DFT (PBE) predicts that trigonal ordered Sc0.25In0.75N (space group P3m1) (ε_biax = -1.6% in the (0001) plane) has a calculated smallest direct gap of 0.655 eV.

MS2 predicts that rhombohedral RbSn2N3O12 (space group R-3) has a calculated smallest direct gap of 3.223 eV.

revTPSS predicts that Na4BN2Cl (space group P4/mmm) has a calculated smallest direct gap of 1.317 eV.

DFT (LDA) gives monoclinic Ge4SSeTe2 (space group C2/m) (remark: doubtful: the gap is so narrow that the bands may be crossed or inverted) a calculated smallest direct gap of 0.042 eV.

DFT (r2SCAN) predicts that cubic K2BiNbO6 (space group Fm-3m) (2 GPa) has a calculated smallest direct gap of 1.143 eV.

hybrid DFT (HSE06) gives rhombohedral BaPbCl6 (space group R-3m) a calculated smallest direct gap of 1.505 eV.

HSE06@PBE gives LaLuO3 (space group R-3c) a calculated smallest direct gap of 6.288 eV. In the lab, LaLuO3 (perovskite, Pnma) shows an optical gap of 5.6 eV.

DFT (LDA) predicts that orthorhombic perovskite BaTiO3 (uniaxial strain ∥ [010]: +2%) has a calculated smallest direct gap of 3.010 eV. As measured, unstrained BaTiO3 (tetragonal, P4mm) has a smallest direct gap of 3.05 eV (single crystal, 298 K, from k^2 extrapolation, optical absorption edge).